DFT results

A pair made of tantalum incorporated on the hafnium sublattice and hydrogen at an interstitial site in monoclinic HfO2 (spin-polarized, total moment 1 μB at charge state +1 and 0 μB at charge state 0, not the lowest-energy structure but a metastable one at charge state +1) was studied in r2SCAN (remark: one charge is never the lowest (negative U); one vibration describes it poorly; such values missed their lab check), where its Huang Rhys factor (charge +1, from the geometry of charge 0) equals 21, its effective phonon energy (charge +1, along the +1/0 configuration coordinate) equals 88 meV and its effective phonon energy (charge 0, along the +1/0 configuration coordinate) equals 65 meV.

A silicon vacancy in ZrSiO4 in I41/amd (spin-polarized, total moment 1 μB at charge state -1 and 0 μB at charge state -2, not the lowest-energy structure but a metastable one at charge state -2) was studied in r2SCAN (remark: one charge is never the lowest (negative U); one vibration describes it poorly; such values missed their lab check), where its Huang Rhys factor (charge -1, from the geometry of charge -2) equals 69, its effective phonon energy (charge -1, along the -1/-2 configuration coordinate) equals 23 meV, its Huang Rhys factor (charge -2, from the geometry of charge -1) equals 51, its effective phonon energy (charge -2, along the -1/-2 configuration coordinate) equals 29 meV, its emission width at 0 K (electron capture at charge -1) equals 0.48 eV and its emission width at 0 K (hole capture at charge -2) equals 0.48 eV.

Bismuth incorporated on the zinc sublattice in B4 ZnO (spin-polarized, total moment 0 μB at charge state +3 and 1 μB at charge state +2) was studied in HISS (remark: one vibration describes it poorly; such values missed their lab check), where its Huang Rhys factor (charge +3, from the geometry of charge +2) equals 39, its effective phonon energy (charge +3, along the +3/+2 configuration coordinate) equals 30 meV, its Huang Rhys factor (charge +2, from the geometry of charge +3) equals 40, its effective phonon energy (charge +2, along the +3/+2 configuration coordinate) equals 30 meV and its emission width at 0 K (electron capture at charge +3) equals 0.39 eV.

A pair made of fluorine incorporated on the oxygen sublattice and hafnium incorporated on the silicon sublattice in alpha-quartz SiO2 in P3221 (spin-polarized, total moment 1 μB at charge state 0 and 0 μB at charge state -1, not the lowest-energy structure but a metastable one at charge state 0) was studied in HSE06 (remark: one charge is never the lowest (negative U); it has rearranged away from the named sites; one vibration describes it poorly; such values missed their lab check), where its Huang Rhys factor (charge 0, from the geometry of charge -1) equals 48, its effective phonon energy (charge 0, along the 0/-1 configuration coordinate) equals 35 meV, its Huang Rhys factor (charge -1, from the geometry of charge 0) equals 140, its effective phonon energy (charge -1, along the 0/-1 configuration coordinate) equals 20 meV and its emission width at 0 K (hole capture at charge -1) equals 0.54 eV.

Within HISS, S on O's site in rutile SnO2 in P42/mnm (net spin 0 μB at charge +2 and 1 μB at charge +1, in a metastable form at charge +2) (remark: one charge is never the lowest (negative U); a lower electronic state was found; one vibration describes it poorly; from an extrapolated curve; such values missed their lab check) is found to have a Huang Rhys factor (charge +1, from the geometry of charge +2) of 97.

A calcium vacancy in fluorite CaF2 (spin-polarized, total moment 0 μB at charge state 0 and 1 μB at charge state -1) was studied in DD-r2SCAN (remark: a lower electronic state was found; one vibration describes it poorly; such values missed their lab check), where its Huang Rhys factor (charge 0, from the geometry of charge -1) equals 190, its effective phonon energy (charge 0, along the 0/-1 configuration coordinate) equals 23 meV, its Huang Rhys factor (charge -1, from the geometry of charge 0) equals 180 and its effective phonon energy (charge -1, along the 0/-1 configuration coordinate) equals 35 meV.

A germanium vacancy in alpha-quartz GeO2 in P3121 (spin-polarized, total moment 1 μB at charge state -1 and 0 μB at charge state -2, not the lowest-energy structure but a metastable one at charge state -1) was studied in HSE06 (remark: one charge is never the lowest (negative U); one vibration describes it poorly; from an extrapolated curve; such values missed their lab check), where its Huang Rhys factor (charge -1, from the geometry of charge -2) equals 88.

Within r2SCAN, nickel at an interstitial site in alpha-Al2O3 in R-3c (spin-polarized, total moment 1 μB at charge state -1 and 0 μB at charge state -2) (remark: one charge is never the lowest (negative U); one vibration describes it poorly; such values missed their lab check) is found to have a Huang Rhys factor (charge -1, from the geometry of charge -2) of 48, an effective phonon energy (charge -1, along the -1/-2 configuration coordinate) of 32 meV, an effective phonon energy (charge -2, along the -1/-2 configuration coordinate) of 52 meV and an emission width at 0 K (hole capture at charge -2) of 0.61 eV.

Within HISS, selenium incorporated on the oxygen sublattice in monoclinic ZrO2 in P21/c (4-fold Zr-coordinated O site, mean distance 2.21 Å, total magnetic moment 0 μB for q = +6 and 1 μB for q = +5, metastable configuration for q = +6) (remark: it has rearranged away from the named sites; one charge is never the lowest (negative U); an unsure charge correction; one vibration describes it poorly; such values missed their lab check) is found to have a Huang Rhys factor (charge +6, from the geometry of charge +5) of 85, an effective phonon energy (charge +6, along the +6/+5 configuration coordinate) of 26 meV, a Huang Rhys factor (charge +5, from the geometry of charge +6) of 150 and an effective phonon energy (charge +5, along the +6/+5 configuration coordinate) of 21 meV.

Within DD-r2SCAN, C on Si's site next to Ge on Si's site in beta-Si3N4 in P63/m (net spin 0 μB at charge -2 and 1 μB at charge -3, in a metastable form at charge -2) (remark: one charge is never the lowest (negative U); one vibration describes it poorly; such values missed their lab check) is found to have a Huang Rhys factor (charge -2, from the geometry of charge -3) of 26, an effective phonon energy (charge -2, along the -2/-3 configuration coordinate) of 59 meV, an effective phonon energy (charge -3, along the -2/-3 configuration coordinate) of 54 meV and an emission width at 0 K (hole capture at charge -3) of 0.41 eV.

Within DD-r2SCAN, Cl on Te's site in ZnTe in F-43m (net spin 1 μB at charge 0 and 0 μB at charge -1) (remark: one charge is never the lowest (negative U); one vibration describes it poorly; such values missed their lab check) is found to have a Huang Rhys factor (charge 0, from the geometry of charge -1) of 52, an effective phonon energy (charge 0, along the 0/-1 configuration coordinate) of 11 meV, an effective phonon energy (charge -1, along the 0/-1 configuration coordinate) of 21 meV and an emission width at 0 K (hole capture at charge -1) of 0.15 eV.

Within HSE06, a pair made of a gold substitutional and a silicon self-interstitial in diamond cubic Si in Fd-3m (spin-polarized, total moment 0 μB at charge state +1 and 1 μB at charge state 0) (remark: it has rearranged away from the named sites; one charge is never the lowest (negative U); one vibration describes it poorly; such values missed their lab check) is found to have a Huang Rhys factor (charge +1, from the geometry of charge 0) of 20, an effective phonon energy (charge +1, along the +1/0 configuration coordinate) of 6 meV and an effective phonon energy (charge 0, along the +1/0 configuration coordinate) of 8 meV.

An antimony vacancy in zinc blende GaSb in F-43m (spin-polarized, total moment 0 μB at charge state +1 and 1 μB at charge state 0) was studied in HISS (remark: one charge is never the lowest (negative U); one vibration describes it poorly; such values missed their lab check), where its Huang Rhys factor (charge +1, from the geometry of charge 0) equals 39, its effective phonon energy (charge +1, along the +1/0 configuration coordinate) equals 11 meV, its Huang Rhys factor (charge 0, from the geometry of charge +1) equals 26, its effective phonon energy (charge 0, along the +1/0 configuration coordinate) equals 11 meV and its emission width at 0 K (hole capture at charge 0) equals 0.13 eV.